Calculated properties

Calculations on Ge substituting for Nb in wolframite-type ScNbO4 (P2/c) (1 in 8) with optB88-vdW yield a cell spin magnetic moment of 0.999 μ_B and a largest local magnetic moment (spin contribution) of 0.251 μ_B.

Calculations on P replacing Se (site 2 of 4) in In₂GaSe₂S (P3m1) (1 out of 16) with DSH yield a cell spin magnetic moment of 1 μ_B and a largest local magnetic moment (spin contribution) of 0.251 μ_B.

With r²SCAN, we obtain for Zn replacing Al in 3R-cuprous aluminate (1 out of 7) a cell spin magnetic moment of 1 μ_B and a largest local magnetic moment (spin contribution) of 0.137 μ_B.

Calculations on neutral In on the As site (site 3 of 6) in In₆GaNAs₆ (Cm) (supercell size: 42 atoms) with GGA-PBEsol (remark: doubtful) yield a cell spin magnetic moment of 0.444 μ_B and a largest local magnetic moment (spin contribution) of 0.050 μ_B.

With r²SCAN, we obtain for S replacing Br (next to 2 Ca) in Rb₂CaBr₄ (C2/m) (1 out of 20) a cell spin magnetic moment of 1 μ_B.

Calculations on Ge substituting for Al (site 3 of 4) in CdAl4As4S (R3m) (1 in 16) with optB86b-vdW (remark: doubtful: the moment doesn't fit the electron count, so bands are partly filled on this k-mesh) yield a cell spin magnetic moment of 0.634 μ_B and a largest local magnetic moment (spin contribution) of 0.102 μ_B.

With r2SCAN+D3(BJ)-ATM, we obtain for As replacing S (site 3 of 3) in Y₃CuGeS₇ (P6₃) (1 out of 14) a cell spin magnetic moment of 1 μ_B and a largest local magnetic moment (spin contribution) of 0.262 μ_B.

With r2SCAN+rVV10, we obtain for Nb replacing Ge in thortveitite-type scandium pyrogermanate (1 out of 6) a cell spin magnetic moment of 1 μ_B and a largest local magnetic moment (spin contribution) of 0.421 μ_B.

Calculations on W replacing vanadium in calcium orthovanadate (Ca₃V₂O₈) (C2/m) (1 out of 8) with GGA-PBEsol (remark: doubtful: the cell isn't fully relaxed) yield a cell spin magnetic moment of 0.768 μ_B and a largest local magnetic moment (spin contribution) of 0.177 μ_B.

Calculations on N replacing S in Rb₂Cu₂STe (Amm2) (1 out of 6) with r²SCAN yield a cell spin magnetic moment of 1 μ_B and a largest local magnetic moment (spin contribution) of 0.497 μ_B.

With DFT-LDA, we obtain for Lu replacing Hf in HfZr₂S₄Se₂ (P3m1) (1 out of 4) (remark: doubtful) a cell spin magnetic moment of 0.000 μ_B and a largest local magnetic moment (spin contribution) of 0.000 μ_B.

Calculations on neutral S on the Pb site (site 1 of 2) in Pb₃SnS₄ (Amm2) (supercell size: 24 atoms) with rev-vdW-DF2 yield a cell spin magnetic moment of 1.998 μ_B and a largest local magnetic moment (spin contribution) of 0.552 μ_B.

With r²SCAN, we obtain for Mg replacing Ti in LiNbO3-type zinc metatitanate (doped with 12.5% magnesium) a cell spin magnetic moment of 2 μ_B and a largest local magnetic moment (spin contribution) of 0.171 μ_B.

Calculations on Mo replacing Al in calcium titanate-type magnesium aluminum oxide (1 out of 12) with GGA-PBEsol yield a cell spin magnetic moment of 3 μ_B and a largest local magnetic moment (spin contribution) of 1.740 μ_B.

With B1WC, we obtain for a neutral Hg vacancy (site 4 of 5) in Be₂Hg₅Te₇ (Cm) (supercell size: 42 atoms) (remark: doubtful) a cell spin magnetic moment of 0.000 μ_B.

With r²SCAN, we obtain for Ga replacing Sn in CaSnF₆ (Fm3̄m) (1 out of 4) a cell spin magnetic moment of 1 μ_B and a largest local magnetic moment (spin contribution) of 0.149 μ_B.

With r2SCAN0, we obtain for a neutral O vacancy (site 2 of 3) in Mn₄SnO₈ (C2/m) (supercell size: 26 atoms) (remark: not the ground state) a cell spin magnetic moment of 34 μ_B and a largest local magnetic moment (spin contribution) of 4.354 μ_B.

With r²SCAN, we obtain for Ni substituting for Bi (site 2 of 2) in BiTaO4 (P-1) (25% Ni) a cell spin magnetic moment of 1 μ_B and a largest local magnetic moment (spin contribution) of 0.793 μ_B.

With GGA-PBEsol, we obtain for Sn replacing B in copper(I) tetracyanoborate (CuBC₄N₄) (P4̄3m) (1 out of 4) a cell spin magnetic moment of 1 μ_B and a largest local magnetic moment (spin contribution) of 0.036 μ_B.

Calculations on a neutral Ni vacancy in Sr4NiO6 (R-3c) (44-atom cell) with r2SCAN+rVV10 yield a cell spin magnetic moment of 4 μ_B and a largest local magnetic moment (spin contribution) of 0.519 μ_B.

Calculations on Si substituting for P in Al8PAs7 (R3) (1 in 4) with r2SCAN+D3(BJ)-ATM (remark: doubtful: the k-mesh, or the interpolation on it, may be too coarse) yield a cell spin magnetic moment of 0.250 μ_B and a largest local magnetic moment (spin contribution) of 0.046 μ_B.

With GGA-PBEsol, we obtain for neutral Ta on the Mn site (6-fold site) in Mn₂InTaO₆ (R3) (supercell size: 40 atoms) (remark: doubtful: the moment doesn't fit the electron count, so bands are partly filled on this k-mesh) a cell spin magnetic moment of 4.222 μ_B and a largest local magnetic moment (spin contribution) of 4.055 μ_B.

Calculations on a neutral Nb vacancy in half-Heusler NbIrGe (F-43m) (24-atom cell) with HSE (remark: doubtful) yield a cell spin magnetic moment of 0.250 μ_B and a largest local magnetic moment (spin contribution) of 0.049 μ_B.

Calculations on a neutral Ti vacancy in TiGeO4 (Pmc21) (24-atom cell) with MVS yield a cell spin magnetic moment of 2.004 μ_B and a largest local magnetic moment (spin contribution) of 0.666 μ_B.

With LAK, we obtain for a neutral In vacancy in Rb₂LiInF₆ (Fm3̄m) (supercell size: 40 atoms) a cell spin magnetic moment of 3 μ_B and a largest local magnetic moment (spin contribution) of 0.360 μ_B.

Calculations on Br substituting for Te in NaLiTe (Pnma) (1 in 8) with AM05 (remark: doubtful) yield a cell spin magnetic moment of 0.139 μ_B and a largest local magnetic moment (spin contribution) of 0.003 μ_B.

With r2SCAN+rVV10, we obtain for Ru substituting for Zr in reidite (ZrSiO4) (I41/a) (1 in 4) a cell spin magnetic moment of 2 μ_B and a largest local magnetic moment (spin contribution) of 1.347 μ_B.

Calculations on Re replacing Sc in wolframite-type scandium tantalate (1 out of 4) with MS0 yield a cell spin magnetic moment of 2.003 μ_B and a largest local magnetic moment (spin contribution) of 1.649 μ_B.

With DD-r2SCANH, we obtain for neutral Sn on the I site (4-fold site) in HgTl₂SnI₄ (C2/m) (supercell size: 24 atoms) (remark: doubtful) a cell spin magnetic moment of 1 μ_B and a largest local magnetic moment (spin contribution) of 0.273 μ_B.

With r2SCAN+D3(BJ), we obtain for Se replacing I in Sr₂H₂BrI (P4mm) (1 out of 8) a cell spin magnetic moment of 1 μ_B and a largest local magnetic moment (spin contribution) of 0.620 μ_B.

With r²SCAN, we obtain for Cr replacing Sn in atokite (Pd₃Sn) (1 out of 8) (remark: doubtful: the moment doesn't fit the electron count, so bands are partly filled on this k-mesh) a cell spin magnetic moment of 3.342 μ_B and a largest local magnetic moment (spin contribution) of 3.572 μ_B.

Calculations on Mg substituting for Si in HfSiO4 (I41/amd) (1 in 6) with r²SCAN yield a cell spin magnetic moment of 1.999 μ_B and a largest local magnetic moment (spin contribution) of 0.298 μ_B.